Computed values

| compound | space group | method | result |
|---|---|---|---|
| RhPdCuSn | F-43m, no. 216 | DFT (r2SCAN) | unscreened free-carrier plasma energy ħω_p 5.95 eV; lowest plasmon frequency 13.31 eV; quasi-static Q_LSPR (−ε_1/ε_2) at 633 nm 0.37; solar absorptivity of the opaque material 40 %; visible light transmittance of a 10 nm film 36 %; interband ε_2 averaged over 800–2500 nm 18 |
| ErIrGe | Pnma, no. 62 | DFT (r2SCAN) | unscreened free-carrier plasma energy ħω_p 2.64 eV; minimum principal-axis bare plasma energy ħω_p,min 2.14 eV; lowest plasmon frequency 17.80 eV; solar absorptivity of the opaque material 53 %; visible light transmittance of a 10 nm film 31 %; hyperbolic spectral bandwidth Δ(ħω) 0.00 eV |
| Nb2BN | Cmcm | DFT (r2SCAN) | unscreened free-carrier plasma energy ħω_p 4.80 eV; minimum principal-axis bare plasma energy ħω_p,min 3.12 eV; lowest plasmon frequency 23.61 eV; solar absorptivity of the opaque material 44 %; visible light transmittance of a 10 nm film 25 %; hyperbolic spectral bandwidth Δ(ħω) 0.00 eV |
| Hf4Pd2In5 | P2/m, no. 10 | DFT (r2SCAN) | unscreened free-carrier plasma energy ħω_p 3.07 eV; minimum principal-axis bare plasma energy ħω_p,min 2.44 eV; lowest plasmon frequency 13.54 eV; solar absorptivity of the opaque material 42 %; visible light transmittance of a 10 nm film 21 %; hyperbolic spectral bandwidth Δ(ħω) 0.00 eV |
| YPt4GaAl2 | R-3m, no. 166 | DFT (r2SCAN) | unscreened free-carrier plasma energy ħω_p 5.09 eV; minimum principal-axis bare plasma energy ħω_p,min 3.46 eV; lowest plasmon frequency 17.29 eV; quasi-static Q_LSPR (−ε_1/ε_2) at 633 nm 0.45; solar absorptivity of the opaque material 36 %; visible light transmittance of a 10 nm film 24 % |
| Mn3Ni | P4/mmm, no. 123 | DFT (r2SCAN) | unscreened free-carrier plasma energy ħω_p 5.14 eV; minimum principal-axis bare plasma energy ħω_p,min 4.77 eV; lowest plasmon frequency 14.43 eV; solar absorptivity of the opaque material 45 %; visible light transmittance of a 10 nm film 32 %; hyperbolic spectral bandwidth Δ(ħω) 0.00 eV |
| Ca3Cu2Al7 | R-3m, no. 166 | DFT (r2SCAN) | unscreened free-carrier plasma energy ħω_p 4.72 eV; minimum principal-axis bare plasma energy ħω_p,min 3.55 eV; lowest plasmon frequency 13.68 eV; quasi-static Q_LSPR (−ε_1/ε_2) at 633 nm 0.32; solar absorptivity of the opaque material 35 %; visible light transmittance of a 10 nm film 21 % |
| CaPd2P | Pnma, no. 62 | DFT (r2SCAN) | unscreened free-carrier plasma energy ħω_p 2.47 eV; minimum principal-axis bare plasma energy ħω_p,min 1.74 eV; lowest plasmon frequency 13.57 eV; solar absorptivity of the opaque material 55 %; visible light transmittance of a 10 nm film 34 %; hyperbolic spectral bandwidth Δ(ħω) 0.00 eV |